Computed values

IrSi (Pnma), Ar bound to the Si vacancy, 6 Ir and 2 Si around the argon atom
functional: r2SCAN meta-GGA
remark: rough, from a coarse k-mesh
relaxation volume: 11.4 Å³

zincblende GaAs, palladium on the gallium site, ground-state structure at each charge state q
functional: DD-r2SCAN
remark: the spin is unsure
relaxation volume (charge +1, Fermi level at the valence band top): 0.3 Å³
relaxation volume (charge +1, Fermi level at the conduction band bottom): 18.6 Å³
slope of the formation energy with tensile biaxial strain in the (001) plane (charge +1, Fermi level at the valence band top, minimum over orientations): -63 meV/%
slope of the formation energy with tensile biaxial strain in the (001) plane (charge +1, Fermi level at the valence band top, maximum over orientations): 29 meV/%
slope of the formation energy with tensile strain under uniaxial stress along [110] (charge +1, Fermi level at the valence band top, minimum over orientations): -31 meV/%
slope of the formation energy with tensile strain under uniaxial stress along [110] (charge +1, Fermi level at the valence band top, maximum over orientations): 14 meV/%

hafnon (HfSiO$_{4}$), aluminum at an interstitial site, ground-state configuration along the migration path
functional: r2SCAN meta-GGA
remark: a rival form or path lies close; not checked against measurements
relaxation volume (charge +1, Fermi level at the valence band top): 12.3 Å³
relaxation volume (charge +1, Fermi level at the conduction band bottom): 16.3 Å³

sapphire (Al$_{2}$O$_{3}$), complex of lanthanum on the aluminum site and carbon on the aluminum site, ground-state structure at each charge state q
functional: DD-r2SCAN
remark: not checked against measurements
relaxation volume (charge 0): 19.7 Å³

theta-TaN, complex of a tantalum vacancy and silver on the tantalum site, ground-state configuration along the migration path
functional: RPBE
remark: not checked against measurements
relaxation volume: -0.6 Å³

zincblende AlAs, iron on the aluminum site, ground-state structure at each charge state q
functional: DD-r2SCAN
remark: not checked against measurements
relaxation volume (charge 0): -0.1 Å³
slope of the formation energy with tensile biaxial strain in the (001) plane (charge 0): 1 meV/%
slope of the formation energy with tensile strain under uniaxial stress along [110] (charge 0): 0 meV/%

rocksalt TaC (Fm$\bar{3}$m), cobalt on the tantalum site
functional: DFT (PBEsol)
remark: not checked against measurements
relaxation volume: -2.4 Å³
local moment on the solute: 1.4 μB
change in the total moment from the defect: 1.8 μB
slope of the formation energy with tensile biaxial strain in the (001) plane: 86 meV/%
slope of the formation energy with tensile strain under uniaxial stress along [100]: 37 meV/%

m-HfO$_{2}$, complex of sulfur on the oxygen site and niobium on the hafnium site, ground-state structure at each charge state q
functional: HSE06 hybrid DFT
remark: not checked against measurements
relaxation volume (charge 0): 2.7 Å³

4H-SiC, complex of scandium on the silicon site and magnesium on the silicon site, ground-state structure at each charge state q
functional: r2SCAN meta-GGA
remark: the spin is unsure; not checked against measurements
relaxation volume (charge 0): 16.7 Å³
slope of the formation energy with tensile biaxial strain in the (001) plane (charge 0): -474 meV/%
slope of the formation energy with tensile strain under uniaxial stress along [100] (charge 0, minimum over orientations): -190 meV/%
slope of the formation energy with tensile strain under uniaxial stress along [100] (charge 0, maximum over orientations): -188 meV/%

wurtzite GaN (P63mc), Ir on Ga's site, in its lowest form at each charge
functional: HSE06 hybrid DFT
remark: not checked against measurements
relaxation volume (charge 0): 4.6 Å³
slope of the formation energy with tensile biaxial strain in the (001) plane (charge 0): -155 meV/%
slope of the formation energy with tensile strain under uniaxial stress along [100] (charge 0, minimum over orientations): -66 meV/%
slope of the formation energy with tensile strain under uniaxial stress along [100] (charge 0, maximum over orientations): -46 meV/%

monoclinic Ga$_{2}$O$_{3}$, complex of silicon on the gallium site and calcium on the gallium site, ground-state structure at each charge state q
functional: DD-r2SCAN
remark: not checked against measurements
relaxation volume (charge +1, Fermi level at the valence band top): 8.8 Å³
relaxation volume (charge +1, Fermi level at the conduction band bottom): 15.9 Å³

Cu$_{2}$O (Pn$\bar{3}$m), complex of zinc on the copper site and sodium on the copper site, ground-state structure at each charge state q
functional: HSE06 hybrid DFT
remark: not checked against measurements
relaxation volume (charge +1, Fermi level at the valence band top): 10.5 Å³
relaxation volume (charge +1, Fermi level at the conduction band bottom): 14.4 Å³
slope of the formation energy with tensile biaxial strain in the (001) plane (charge +1, Fermi level at the valence band top, minimum over orientations): -25 meV/%
slope of the formation energy with tensile biaxial strain in the (001) plane (charge +1, Fermi level at the valence band top, maximum over orientations): -22 meV/%
slope of the formation energy with tensile strain under uniaxial stress along [110] (charge +1, Fermi level at the valence band top, minimum over orientations): -26 meV/%
slope of the formation energy with tensile strain under uniaxial stress along [110] (charge +1, Fermi level at the valence band top, maximum over orientations): 10 meV/%

low quartz (SiO$_{2}$), complex of potassium at an interstitial site and carbon on the oxygen site, ground-state structure at each charge state q
functional: HSE06 hybrid DFT
remark: not checked against measurements
relaxation volume (charge 0): 25.7 Å³

CuAu-I ordered InGaAs2 (P-4m2), interstitial S, an ordered alloy, in the lowest form on its migration path
functional: DFT (PBEsol)
remark: a rival form or path lies close; not checked against measurements
relaxation volume (charge 0): 20.3 Å³

hexagonal La$_{2}$O$_{3}$ (P$\bar{3}$m1), bromine at an interstitial site, ground-state configuration along the migration path
functional: HSE06 hybrid DFT
remark: not checked against measurements
relaxation volume (charge +1, Fermi level at the valence band top): 37.0 Å³
relaxation volume (charge +1, Fermi level at the conduction band bottom): 37.9 Å³

rutile GeO$_{2}$ (P4$_{2}$/mnm), complex of fluorine on the oxygen site and aluminum on the germanium site, ground-state structure at each charge state q
functional: r2SCAN meta-GGA
remark: not checked against measurements
relaxation volume (charge 0): 0.6 Å³
slope of the formation energy with tensile biaxial strain in the (001) plane (charge 0): -27 meV/%
slope of the formation energy with tensile strain under uniaxial stress along [100] (charge 0): -7 meV/%

diamond-cubic Ge (Fd$\bar{3}$m), complex of bismuth on a lattice site and bismuth on a lattice site, ground-state structure at each charge state q
functional: DD-r2SCAN
remark: the pair may not be bound
relaxation volume (charge +2, Fermi level at the valence band top): 36.0 Å³
relaxation volume (charge +2, Fermi level at the conduction band bottom): 51.5 Å³
slope of the formation energy with tensile biaxial strain in the (001) plane (charge +2, Fermi level at the valence band top): -216 meV/%
slope of the formation energy with tensile strain under uniaxial stress along [110] (charge +2, Fermi level at the valence band top, minimum over orientations): -112 meV/%
slope of the formation energy with tensile strain under uniaxial stress along [110] (charge +2, Fermi level at the valence band top, maximum over orientations): -100 meV/%

rhombohedral LaAlO$_{3}$ (R$\bar{3}$c), complex of nitrogen on the oxygen site and calcium on the lanthanum site, ground-state structure at each charge state q
functional: DD-r2SCAN
remark: rough, as the host's stress is far from linear; not checked against measurements
relaxation volume (charge +2, Fermi level at the valence band top): 6.2 Å³
relaxation volume (charge +2, Fermi level at the conduction band bottom): 3.5 Å³
slope of the formation energy with tensile biaxial strain in the (001) plane (charge +2, Fermi level at the valence band top): -173 meV/%
slope of the formation energy with tensile strain under uniaxial stress along [100] (charge +2, Fermi level at the valence band top, minimum over orientations): -146 meV/%
slope of the formation energy with tensile strain under uniaxial stress along [100] (charge +2, Fermi level at the valence band top, maximum over orientations): 64 meV/%

HfZrO4 (Pc), C on O's site next to Y on Zr's site, an ordered alloy, in its lowest form at each charge
functional: HSE06 hybrid DFT
remark: not checked against measurements
relaxation volume (charge -1, Fermi level at the valence band top): 10.1 Å³
relaxation volume (charge -1, Fermi level at the conduction band bottom): 8.4 Å³
slope of the formation energy with tensile biaxial strain in the (001) plane (charge -1, Fermi level at the valence band top): -82 meV/%
slope of the formation energy with tensile strain under uniaxial stress along [100] (charge -1, Fermi level at the valence band top): -56 meV/%

Co (P6$_{3}$/mmc), helium interstitial migration, ferromagnetic phase, highest saddle-point configuration of the 3D diffusion pathway, 3 Co in the first shell of He
functional: RPBE
remark: rough, from a coarse k-mesh
relaxation volume: 8.6 Å³

B1 MgO, complex of lithium on the magnesium site and boron on the magnesium site, ground-state structure at each charge state q
functional: HSEsol
remark: not checked against measurements
relaxation volume (charge 0): 0.2 Å³
slope of the formation energy with tensile biaxial strain in the (001) plane (charge 0, minimum over orientations): -15 meV/%
slope of the formation energy with tensile biaxial strain in the (001) plane (charge 0, maximum over orientations): 20 meV/%
slope of the formation energy with tensile strain under uniaxial stress along [110] (charge 0, minimum over orientations): -31 meV/%
slope of the formation energy with tensile strain under uniaxial stress along [110] (charge 0, maximum over orientations): 39 meV/%

rutile SnO$_{2}$, complex of indium on the tin site and aluminum on the tin site, ground-state structure at each charge state q
functional: r2SCAN meta-GGA
remark: the pair may not be bound; not checked against measurements
relaxation volume (charge -2, Fermi level at the valence band top): -2.5 Å³
relaxation volume (charge -2, Fermi level at the conduction band bottom): -19.6 Å³
slope of the formation energy with tensile biaxial strain in the (001) plane (charge -2, Fermi level at the valence band top): 6 meV/%
slope of the formation energy with tensile strain under uniaxial stress along [100] (charge -2, Fermi level at the valence band top): 1 meV/%

NbSi$_{2}$ (P6$_{2}$22), phosphorus interstitial migration, P kick-out mechanism on the Si sublattice, rate-limiting saddle for [001] diffusion, 4 Si and 5 Nb around P, host Si relaxed off-site
functional: r2SCAN meta-GGA
remark: rough, from a coarse k-mesh
relaxation volume: 15.1 Å³

wurtzite BeO (P6$_{3}$mc), complex of an oxygen vacancy and chlorine on the oxygen site, ground-state configuration along the migration path
functional: DFT (PBEsol)
remark: the pair may not be bound; a rival form or path lies close; not checked against measurements
relaxation volume (charge +3, Fermi level at the valence band top): 18.5 Å³
relaxation volume (charge +3, Fermi level at the conduction band bottom): 41.6 Å³